DFT results

InGa3S4 (space group Pm) by rSCAN (remark: doubtful: it includes the strain energy of another functional's geometry) → energy of mixing from InS and GaS in the Pnnm structure 12.54 meV/atom
In3GaS4 (space group Pm) by rSCAN (remark: doubtful: it includes the strain energy of another functional's geometry) → energy of mixing from InS and GaS in the Pnnm structure 12.43 meV/atom